DFT results

According to DFT (r2SCAN), TiPdGe in Pnma has a −Re(ε)/Im(ε) at a wavelength of 250 nm of 0.14, an optical reflectance for 250 nm light of 43 %, a daylight transmittance at a film thickness of 10 nm of 21 % and a 250 nm reflectivity contrast between light polarizations of 3 points. According to DFT (r2SCAN), BiTe in P-3m1 has a −Re(ε)/Im(ε) at a wavelength of 250 nm of 1.38, an optical reflectance for 250 nm light of 60 %, a daylight transmittance at a film thickness of 10 nm of 7 % and a 250 nm reflectivity contrast between light polarizations of 8 points. According to DFT (r2SCAN), NaAlGe in P4/nmm has a −Re(ε)/Im(ε) at a wavelength of 250 nm of 0.83, an optical reflectance for 250 nm light of 67 %, a daylight transmittance at a film thickness of 10 nm of 34 % and a 250 nm reflectivity contrast between light polarizations of 4 points.